Computed values

* YSeCl (Pmmn), (001) slab: r2SCAN+rVV10 VBM depth below vacuum 6.59 eV
* Al16Ga32N48:C at a strain of −0.5%: VASP (PBEsol, Makov-Payne) (+/−) transition level depth -0.442 eV, effective correlation energy U_eff 0.960 eV, E_opt 0.815 eV
* KLuSnO4 (Pmmn): HSE06 calculated smallest direct gap 4.09 eV
* LiIrSn4 (I4/mcm), (001) slab, another cut: PBE surface energy γ 0.53 J/m^2